{"compound": "Al5W", "space_group": "#182", "method": "WC", "DOS near EF (about ±0.4 eV) [states/eV per atom]": 0.175}
{"compound": "MgCdZn2S3Te", "space_group": "Pmm2", "system": "1 + 1 superlattice", "method": "PBE", "harmonic mean of the directional hole effective masses [m0]": 0.522}
{"compound": "RhLaAs", "space_group": "#109", "method": "vdW-DF2", "calculated E_gap [eV]": 0.0}
{"compound": "Ga2SeS", "system": "isolated sheet, 2L, θ = 180°, Se atop Ga", "method": "LDA", "remark": "doubtful", "ionization potential (IP) [eV]": 5.9}
{"compound": "MnP-type palladium monogermanide", "space_group": "#62", "method": "optB88-vdW", "DOS near EF (about ±0.4 eV) [states/eV per atom]": 0.310}
{"compound": "platinum(IV) selenide (PtSe2)", "system": "isolated sheet", "method": "r2SCAN+rVV10", "E_vac − E_CBM [eV]": 4.4}
{"compound": "tin ditelluride (SnTe2)", "system": "isolated sheet, 2L, θ = 180°, Te atop Sn", "method": "PBE+D3(BJ)", "electron work function [eV]": 4.9}
{"compound": "MnSnNP", "space_group": "P3m1", "method": "LAK", "DOS near EF (about ±0.4 eV) [states/eV per atom]": 0.297, "spin polarisation near the Fermi level [%]": -4.63, "largest local spin magnetic moment μ_spin [μ_B]": 3.165}
{"compound": "WSeTe", "system": "sheet, two layers, parallel, Te over Se", "method": "HSE06@PBE", "remark": "doubtful", "E_vac − E_CBM [eV]": 4.1}
{"compound": "Nb3Ta3As2P4", "space_group": "#44", "system": "(1+1) SL", "method": "PBE", "DOS near EF (about ±0.4 eV) [states/eV per atom]": 0.239}
{"compound": "Ba2F2IBr", "space_group": "#99", "system": "(1+1) SL", "method": "LDA", "harmonic mean of the directional hole effective masses [m0]": 0.995}
{"compound": "FeCrTe2", "space_group": "#59", "system": "(2+2) SL", "method": "PBEsol", "average nearest-neighbor distance around Fe (CN = 8) [Å]": 2.681}
{"compound": "niobium(IV) sulfide (NbS2)", "system": "isolated sheet", "method": "r2SCAN+rVV10", "DOS near EF (about ±0.2 eV) [states/eV per atom]": 0.877}
{"compound": "InBiSeTe2", "system": "isolated sheet, two monolayers in the same orientation, tellurium above selenium", "method": "PBE+D3(BJ)", "remark": "doubtful", "E_vac − E_CBM [eV]": 5.1}
{"compound": "PtFe2B3", "space_group": "#63", "method": "PBE", "remark": "not the ground state; doubtful: the average over energy may be far from the value at the Fermi level itself, and can even change the other way", "DOS near EF (about ±0.4 eV) [states/eV per atom]": 0.567, "spin polarisation near the Fermi level [%]": -29.67}
{"compound": "InTe", "system": "sheet, two layers, turned 180°, Te over a hollow", "method": "r2SCAN", "E_vac − E_CBM [eV]": 3.9}